Simulation summary

tetragonal Ta (P42/mnm, No. 136), S–vacancy complex, minimum-energy Ta site, vacancies in thermal equilibrium, H2S and H2 each at 1 bar, with no compound allowed to form by r²SCAN+rVV10 on rescaled r²SCAN geometries (remark: not checked against measurements; beyond the dilute limit, so only a formal value) → log₁₀ ceq (dissolved S atoms per host atom, T = 100 °C) 5.2, log₁₀ ceq (dissolved S atoms per host atom, T = 400 °C) 1.5, log₁₀ ceq (dissolved S atoms per host atom, T = 800 °C) -0.1
cubic WN (Pm-3m, No. 221), S_i center, kick-out configuration with S on the N site, in equilibrium with 1 bar S2, provided no compound precipitates by r2SCAN (remark: not checked against measurements; the lowest interstitial has a host atom off its site, which may take a high barrier to reach; in the undisturbed crystal it would dissolve less, bind to vacancies more strongly and perhaps move faster) → log₁₀ ceq (dissolved S atoms per host atom, T = 100 °C) -35.1, log₁₀ ceq (dissolved S atoms per host atom, T = 400 °C) -21.6, log₁₀ ceq (dissolved S atoms per host atom, T = 800 °C) -15.2
orthorhombic Mo2C (Pbcn, No. 60), S_i center, kick-out configuration with S on the C site, in equilibrium with 1 bar S2, provided no compound precipitates by PBEsol on rescaled r²SCAN geometries (remark: not checked against measurements; the lowest interstitial has a host atom off its site, which may take a high barrier to reach; in the undisturbed crystal it would dissolve less, bind to vacancies more strongly and perhaps move faster) → log₁₀ ceq (dissolved S atoms per host atom, T = 100 °C) -32.7, log₁₀ ceq (dissolved S atoms per host atom, T = 400 °C) -20.3, log₁₀ ceq (dissolved S atoms per host atom, T = 800 °C) -14.6
tetragonal Ru2Al3 (I4/mmm, No. 139), S_i center, in equilibrium with H2S and H2 at 1 bar each, compound phases excluded by PBEsol on rescaled r²SCAN geometries (remark: not checked against measurements) → log₁₀ ceq (dissolved S atoms per host atom, T = 100 °C) -31.8, log₁₀ ceq (dissolved S atoms per host atom, T = 400 °C) -19.1, log₁₀ ceq (dissolved S atoms per host atom, T = 800 °C) -13.1
cubic TiC (Fm-3m, No. 225), S_i center, S pushes one C aside and takes its lattice position, H2S/H2 atmosphere at 1 bar of each gas, barring compound formation by RPBE on rescaled r²SCAN geometries (remark: not checked against measurements; the lowest interstitial has a host atom off its site, which may take a high barrier to reach; in the undisturbed crystal it would dissolve less, bind to vacancies much more strongly and perhaps move faster) → log₁₀ ceq (dissolved S atoms per host atom, T = 100 °C) -46.6, log₁₀ ceq (dissolved S atoms per host atom, T = 400 °C) -26.6, log₁₀ ceq (dissolved S atoms per host atom, T = 800 °C) -17.2
Ti2N (P42/mnm), interstitial S, S takes a site of N and pushes that atom out, under 1 bar of S2, if no compound forms by PBEsol on rescaled r²SCAN geometries (remark: not checked against measurements; the lowest interstitial has a host atom off its site, which may take a high barrier to reach; in the undisturbed crystal it would dissolve less, bind to vacancies more strongly and perhaps move faster; beyond the dilute limit, so only a formal value) → log₁₀ ceq (dissolved S atoms per host atom, T = 100 °C) 8.3, log₁₀ ceq (dissolved S atoms per host atom, T = 400 °C) 2.4, log₁₀ ceq (dissolved S atoms per host atom, T = 800 °C) -0.3